DFT results

| Crystal | System | Method | Remark | Thermochemical threshold energy at 0 K [eV] |
|---|---|---|---|---|
| the gas-phase ion-pair formation e⁻ + ZnEt(NH2) → Zn(NH2)⁻ + C2H5⁺ + e⁻ | - | r²SCAN-D4//ωB97X-D3(BJ) | not checked against measurements | 9.90 |
| free-electron attachment to gas-phase B(OH$_2$) producing the atomic boron anion and neutral H$_2$O | - | CCSD(T)//ωB97X-D3(BJ) | not checked against measurements; the neutral has a lower form | -0.12 |
| gas-phase dissociative ionization e⁻ + IrCp(CO)(PMe3) → Ir(CO)(PMe3)⁺ + Cp + 2 e⁻ | - | ωB97M-V//ωB97X-D3(BJ) | not checked against measurements | 10.76 |
| gas-phase dissociative electron attachment e⁻ + Co(allyl)(CO) → Co(CO)⁻ + allyl | - | B2GP-PLYP-D3(BJ)//ωB97X-D3(BJ) | not checked against measurements | 2.12 |
| gas-phase dissociative ionization e⁻ + Mo(EtCp)(CO)2(NO) → Mo(EtCp)(CO)(NO)⁺ + CO + 2 e⁻ | - | r²SCAN-D4//ωB97X-D3(BJ) | not checked against measurements; the double hybrid and the other functionals disagree | 9.18 |
| gas-phase dissociative electron attachment e⁻ + PdCp(OH) → Pd(OH) + Cp⁻ | - | PBE0-D3(BJ)//ωB97X-D3(BJ) | not checked against measurements; a ground state's spin is unsure | 0.53 |
| the gas-phase ion-pair formation e⁻ + CrH2 → CrH⁺ + H⁻ + e⁻ | - | B2GP-PLYP-D3(BJ)//ωB97X-D3(BJ) | not checked against measurements | 9.04 |
| gas-phase dissociative electron attachment e⁻ + Ga(vinyl)3 → Ga(vinyl)2⁻ + C2H3 | - | PBE0-D3(BJ)//ωB97X-D3(BJ) | not checked against measurements | 2.33 |
| fragmentation of an isolated W(CO)$_4$(PH$_3$) molecule into W(CO)$_4$⁻ and PH$_3$ upon electron attachment | - | PBE0-D3(BJ)//ωB97X-D3(BJ) | not checked against measurements | -0.35 |
| gas-phase dissociative ionization e⁻ + MoMe3 → MoMe2⁺ + CH3 + 2 e⁻ | - | PBE0-D3(BJ)//ωB97X-D3(BJ) | not checked against measurements | 9.85 |
| the gas-phase dissociative ionization e⁻ + AlH2(hmds) → AlH2⁺ + hmds + 2 e⁻ | hmds: bis(trimethylsilyl)amido | PBE0-D3(BJ)//ωB97X-D3(BJ) | not checked against measurements | 11.79 |
| gas-phase dissociative ionization e⁻ + TeMe(NHMe) → Te(NHMe)⁺ + CH3 + 2 e⁻ | - | r²SCAN-D4//ωB97X-D3(BJ) | not checked against measurements; a ground state's spin is unsure | 9.63 |
| the gas-phase ion-pair formation e⁻ + HfCl2(OMe)2 → HfCl(OMe)2⁺ + Cl⁻ + e⁻ | - | B2GP-PLYP-D3(BJ)//ωB97X-D3(BJ) | not checked against measurements | 8.31 |
| the gas-phase dissociative ionization e⁻ + CFClBr → CFBr⁺ + Cl + 2 e⁻ | - | B2GP-PLYP-D3(BJ)//ωB97X-D3(BJ) | not checked against measurements | 12.31 |
| the gas-phase ion-pair formation e⁻ + BCl2(OSiH3) → BCl(OSiH3)⁺ + Cl⁻ + e⁻ | - | CCSD(T)//ωB97X-D3(BJ) | not checked against measurements | 7.98 |
| gas-phase ion-pair formation e⁻ + SnHMe3 → SnMe3⁺ + H⁻ + e⁻ | - | B2GP-PLYP-D3(BJ)//ωB97X-D3(BJ) | not checked against measurements | 8.94 |